Task: estimate the r²SCAN result for a N-on-O substitution (N_O) in m-HfO2 (O site with 3 Hf ligands, mean bond length 2.08 Å, net spin moment 1 μB when the charge is +2 and 0 μB when it is +1, metastable geometry at charge +2) (remark: one charge is never the lowest (negative U); the host also self-traps holes; such energies were too low in their lab check).
Answer: vertical photoionization energy (hole release from charge +2) 2.13 eV